Computed values

[MACE-MPA-0 (machine-learned potential)] AsBeGeP (space group R3m): lowest optical phonon at the zone centre (negative if imaginary) = 85.65 cm⁻¹
[PBE] alpha-cristobalite SiO2 (space group P41212), (001) surface, 8.8 Å film: electron affinity = 4.40 eV; vs measured: SiO2 (amorphous): electron affinity 0.9 eV (300 K, approximate)
[PBEsol] Ni-Cu-Al compound NiCuAl (space group P3m1), (112̄0) face, slab thickness = 4.0 Å: density of states within about 0.2 eV of the Fermi level = 0.994 states/eV per atom
[PBE] PtNiGe2 (space group P21/m), (010) surface, 7.2 Å film: work function = 4.65 eV
[LDA] WC-type NbN (space group P-6m2), Ta substituting for Nb, 25% Ta: density of states within about 0.4 eV of the Fermi level = 0.118 states/eV per atom
[PBE] Co-Cu-Ag-Sn compound Co₃Cu₂AgSn₂ (space group Pmm2) (remark: doubtful): volume = 14.8 Å³/atom
[LDA] Ag-Cu-Sn compound AgCu₂Sn (space group P6̄m2): formation energy = 0.21 eV/atom
[PBEsol] hafnium(IV) silicate (space group Cmmm), Ga replacing Si (Ga(Si)), 1 of 4 replaced: lattice constant a = 6.387 Å, lattice constant b = 6.516 Å, lattice constant c = 2.999 Å, mean distance from the doped site to its 6 nearest neighbours = 2.035 Å, change in volume per atom = 2.981 %
[PBE+D3(BJ)] WS2 (space group P63/mmc): mean electron effective mass = 0.50 m_e
[HSE06@PBE] S₅Te₃W₄ (space group Pm): calculated widest gap near the Fermi level = 0.646 eV, calculated gap between filled and empty levels = 0.646 eV
[PET-OMat-S (machine-learned potential)] cobalt hafnium silicide (Co₂HfSi₂) (space group I4/mmm): formation energy = -0.75 eV/atom
[r2SCAN] lanthanum lutetium oxide (La₃LuO₆) (space group Cm), neutral O vacancy (V(O)) (site 5 of 6), 30-atom host supercell, chemical potentials taken from the elemental phases (remark: doubtful: it includes the strain energy of another functional's geometry): formation energy = 6.88 eV